DFT results

Compound, Case, Functional, Remark, "Initial-state chemical shift of the silicon 2p binding energy for one atom 1.7 Å from the centre of the defect, referenced to the perfect lattice [eV]", "Initial-state chemical shift of the silicon 2p binding energy for one atom 3.2 Å from the centre of the defect, referenced to the perfect lattice [eV]"
zircon (ZrSiO4), "O vacancy adjacent to an interstitial H atom (V_{O}–H_{i}), net charge -1 e", r²SCAN, such values missed their lab check; the frozen core may make Si's shifts 10 to 20% too large, -0.93, -0.21